Computed values

S in P3121 by GGA-PBEsol => lowest zone-center optical phonon frequency (negative if imaginary) 110.6 cm⁻¹
NbMo in Cmmm, (100) plane strained biaxially by +3%, remaining dimensions unchanged by GGA-PBE => lowest zone-center optical phonon frequency (negative if imaginary) 175.6 cm⁻¹
NbW3S4Se4 in P3m1 by GFN1-xTB (tight binding) => lowest zone-center optical phonon frequency (negative if imaginary) 12.78 cm⁻¹
Li2InSn in Fm-3m, with the lattice vectors of Li2InPb by SevenNet-l3i5 (machine-learned potential) => lowest zone-center optical phonon frequency (negative if imaginary) 42.34 cm⁻¹
HgMgO2 in R3m by GGA-PBEsol => lowest zone-center optical phonon frequency (negative if imaginary) 35.80 cm⁻¹
spinel CdGa2O4 in Fd-3m, (001) biaxial strain, ε = +1% by GGA-PBEsol => lowest zone-center optical phonon frequency (negative if imaginary) 125.9 cm⁻¹, ε∞ (isotropic average) 4.622, orientationally averaged refractive index in the long-wavelength limit 2.150
ZnSnCTe in I212121 by PET-OMat-S (machine-learned potential) => lowest zone-center optical phonon frequency (negative if imaginary) 73.99 cm⁻¹
Pb6Sn2Se7Te in Pm by PET-OMAD-S (machine-learned potential) => lowest zone-center optical phonon frequency (negative if imaginary) 19.56 cm⁻¹
Ir2PtPdSi4 in Pm by PET-MAD-S 1.6 (machine-learned potential) => lowest zone-center optical phonon frequency (negative if imaginary) 74.71 cm⁻¹
CaSrHf2O6 in P4/mmm by SevenNet-0 (machine-learned potential) => lowest zone-center optical phonon frequency (negative if imaginary) -182.4 cm⁻¹
CsVBr3 in P63/mmc, (10-10) biaxial strain, ε = +4.5% by r²SCAN (remark: not the ground state) => lowest zone-center optical phonon frequency (negative if imaginary) 14.61 cm⁻¹
Mg4GeSnO8 in P3m1 by MACE-MPA-0 (machine-learned potential) => lowest zone-center optical phonon frequency (negative if imaginary) 80.66 cm⁻¹